Task: estimate the r2SCAN result for a Zn atom (neighbours O at 1.88, 1.95, 2.05 and 2.12 Å; nearest metal In at 2.96 Å; 2.42 Å from the defect) at an O vacancy (charge +1; the missing O was bonded to 2 In and 2 Zn; nearest metals In at 1.9 Å, In at 2.2 Å, Zn at 2.4 Å, Zn at 3.1 Å and Zn at 3.6 Å) in amorphous InGaZnO4 with a low mass density of 5.53 g cm⁻³ (remark: not checked against measurements; a learned potential made the glass; the isotropic part lacks core polarization; this form is never the stable one in HSE06).
Answer: isotropic part of the ⁶⁷Zn hyperfine interaction 27.3 MHz, ⁶⁷Zn HFC tensor principal value of least magnitude 25.0 MHz, intermediate-magnitude principal component of the zinc-67 hyperfine interaction 26.2 MHz and ⁶⁷Zn hyperfine principal value (largest in magnitude) 30.7 MHz

Task: estimate the LAK on r2SCAN geometries result for a Zn atom (neighbours O at 1.86, 1.96 and 2.02 Å; nearest metal Zn at 2.99 Å; 2.1 Å from the defect) at an O vacancy (charge +1; the missing O was bonded to 1 Ga and 3 Zn; nearest metals Zn at 1.9 Å, Zn at 1.9 Å, Ga at 2.0 Å, Zn at 2.1 Å and Zn at 3.7 Å) in amorphous Ga-Zn-O with Ga:Zn = 1:1 (remark: not checked against measurements; a learned potential made the glass; the isotropic part lacks core polarization; this form is never the stable one in HSE06).
Answer: isotropic part of the ⁶⁷Zn hyperfine interaction 30.5 MHz, ⁶⁷Zn HFC tensor principal value of least magnitude 24.9 MHz, intermediate-magnitude principal component of the zinc-67 hyperfine interaction 27.0 MHz and ⁶⁷Zn hyperfine principal value (largest in magnitude) 39.5 MHz

Q: What does HSE06 on r2SCAN geometries give for a Zn atom (neighbours O at 1.90, 1.92, 1.94 and 2.05 Å; nearest metal Zn at 3.01 Å; 5.85 Å from the defect) at interstitial H (charge 0; as H on metal; nearest metals Zn at 1.7 Å, In at 1.8 Å, Zn at 2.7 Å, Ga at 3.3 Å and In at 3.4 Å) in In-Ga-Zn oxide (amorphous, 1:1:2 metal atomic ratio) (remark: a learned potential made the glass; the structure isn't a minimum in HSE06; the isotropic part lacks core polarization; this form is never the stable one in HSE06)?
A: The isotropic part of the ⁶⁷Zn hyperfine interaction is -14.9 MHz, the ⁶⁷Zn HFC tensor principal value of least magnitude is -10.7 MHz, the intermediate-magnitude principal component of the zinc-67 hyperfine interaction is -15.8 MHz and the ⁶⁷Zn hyperfine principal value (largest in magnitude) is -18.0 MHz.

Task: estimate the r2SCAN result for a Zn atom (neighbours O at 1.92, 1.98, 2.03 and 2.05 Å; nearest metal Zn at 2.85 Å; 4.3 Å from the defect) at an O vacancy (charge +1; the missing O was bonded to 2 Ga and 1 Zn; nearest metals Ga at 1.6 Å, Zn at 2.0 Å, Ga at 2.9 Å, Zn at 3.0 Å and Ga at 3.4 Å) in amorphous Ga-Zn-O with Ga:Zn = 1:5 (remark: not checked against measurements; a learned potential made the glass; the isotropic part lacks core polarization; this form is never the stable one in HSE06).
Answer: isotropic part of the ⁶⁷Zn hyperfine interaction 10.1 MHz, ⁶⁷Zn HFC tensor principal value of least magnitude 9.5 MHz, intermediate-magnitude principal component of the zinc-67 hyperfine interaction 9.7 MHz and ⁶⁷Zn hyperfine principal value (largest in magnitude) 11.2 MHz

Task: estimate the r2SCAN result for a Zn atom (neighbours O at 1.87, 1.94 and 1.95 Å; nearest metal Zn at 2.98 Å; 2.09 Å from the defect) at an O vacancy (charge +1; the missing O was bonded to 1 Ga and 3 Zn; nearest metals Ga at 2.0 Å, Zn at 2.1 Å, Zn at 2.3 Å, Zn at 2.4 Å and Zn at 3.5 Å) in amorphous Ga-Zn-O with Ga:Zn = 1:2 (remark: not checked against measurements; a learned potential made the glass; the isotropic part lacks core polarization; this form is never the stable one in HSE06).
Answer: isotropic part of the ⁶⁷Zn hyperfine interaction 38.5 MHz, ⁶⁷Zn HFC tensor principal value of least magnitude 33.5 MHz, intermediate-magnitude principal component of the zinc-67 hyperfine interaction 36.7 MHz and ⁶⁷Zn hyperfine principal value (largest in magnitude) 45.4 MHz

Task: estimate the HSE06 on r2SCAN geometries result for a Zn atom (neighbours O at 1.87 and 1.90 Å; nearest metal Zn at 2.90 Å; 1.74 Å from the defect) with the most spin in its sphere at an O vacancy (charge +1; the missing O was bonded to 1 Ga and 3 Zn; nearest metals Zn at 1.7 Å, Zn at 2.0 Å, Zn at 2.6 Å, Ga at 2.7 Å and Ga at 3.4 Å) in In-Ga-Zn oxide (amorphous, 1:3:6 metal atomic ratio) (remark: not checked against measurements; a learned potential made the glass; the isotropic part lacks core polarization; this form is never the stable one in HSE06).
Answer: isotropic part of the ⁶⁷Zn hyperfine interaction 509 MHz, ⁶⁷Zn HFC tensor principal value of least magnitude 497 MHz, intermediate-magnitude principal component of the zinc-67 hyperfine interaction 499 MHz and ⁶⁷Zn hyperfine principal value (largest in magnitude) 530 MHz